{"formula": "Ga4Zn2InMgBa2", "sg": "C222", "case": "-1% equibiaxial strain in (001)", "xc": "DFT-r2SCAN", "volume [Å³/atom]": 23.4}
{"formula": "Nb2AlScO8", "sg": "P2", "xc": "DFT-r2SCAN", "bulk modulus [GPa]": 204}
{"formula": "ZnAgPd2", "sg": "Fm-3m", "case": "at p = 8 GPa", "xc": "HISS", "computed band gap [eV]": 0.00}
{"formula": "CrAsSiO", "sg": "P4/nmm", "xc": "PBEsol+DMFT", "largest lasting moment of a d shell in the paramagnet [μB]": 3.871, "largest instantaneous moment of a d shell [μB]": 3.945}
{"formula": "Ir3Na3SeS5", "sg": "Cm", "xc": "DFT-HSE06", "formation energy [eV/atom]": -0.84}
{"formula": "AgCuIn2SeS3", "sg": "P1", "xc": "MACE-MPA-0 (machine-learned potential)", "shear modulus (Hill average) [GPa]": 16.55, "Young's modulus (Hill average) [GPa]": 45.00, "highest zone-centre vibration of the computed cell [cm⁻¹]": 290.1, "energy of mixing from AgCuIn2Se4 and AgCuIn2S4 in the I-4 structure [meV/atom]": 1.594, "Poisson's ratio (Hill average)": 0.359, "longitudinal speed of sound in a polycrystal [km/s]": 3.923}
{"formula": "AlPdO2", "sg": "R-3m", "xc": "HSE12", "density of states within about 0.2 eV of the Fermi level [states/eV per atom]": 0.067}
{"formula": "TlInK2I6", "sg": "R3", "xc": "DFT-HSE06", "computed smallest direct gap [eV]": 2.401}
{"formula": "MnIr7", "sg": "Fm-3m", "xc": "r2SCAN+rVV10", "remark": "not the ground state", "magnetic moment [μB/atom]": 0.41}
{"formula": "ordered MgSn0.75Ge0.25As2", "sg": "P1", "xc": "PET-OMAD-S (machine-learned potential)", "remark": "without LO-TO splitting", "highest zone-center phonon [cm-1]": 292}
{"formula": "Rb3SbF6", "sg": "R3", "xc": "DFT-PBEsol", "static dielectric constant": 8.0}
{"formula": "TlPbRbBr6", "sg": "P312", "xc": "DFT-r2SCAN", "mean electronic relative permittivity": 3.419, "long-wavelength refractive index (mean over directions)": 1.849}
{"formula": "dihafnium silicide (Hf2Si)", "sg": "I4/mcm", "case": "+1% [110] uniaxial strain", "xc": "DFT-HSE06", "volume [Å³/atom]": 18.8}
{"formula": "Rb4AuI3", "sg": "Cmmm", "case": "at 2 GPa", "xc": "CAM-B3LYP", "computed band gap [eV]": 6.64}
{"formula": "RuVSi", "sg": "I4mm", "xc": "DFT-r2SCAN", "density of states within about 0.2 eV of the Fermi level [states/eV per atom]": 0.581, "mean Fermi velocity [10⁵ m/s]": 3.665, "Drude plasma energy (mean over directions) [eV]": 4.397, "Drude plasma energy (in the basal plane) [eV]": 4.139, "Drude plasma energy (along c) [eV]": 4.874, "resistivity times mean free path, ρλ (mean over directions) [10⁻¹⁶ Ω m²]": 10.99}
{"formula": "Si5Sn", "sg": "P3m1", "xc": "GFN1-xTB (tight binding)", "elastic constant C44 [GPa]": 30.53, "Poisson's ratio (Hill average)": 0.296, "Vickers hardness (empirical estimate) [GPa]": 5.393, "longitudinal speed of sound in a polycrystal [km/s]": 6.345, "transverse speed of sound in a polycrystal [km/s]": 3.414, "elastic Debye temperature [K]": 396.7}